Computed values

| formula | space group | case | functional | remark | highest zone-center phonon [cm-1] |
|---|---|---|---|---|---|
| hexagonal MgCo5 | P-62m | - | DFT-PBEsol | without LO-TO splitting | 376 |
| tetragonal MoNi4 | I4/m | biaxially strained by +3% in the (001) plane, cell otherwise fixed | SevenNet-0 (machine-learned potential) | without LO-TO splitting | 215 |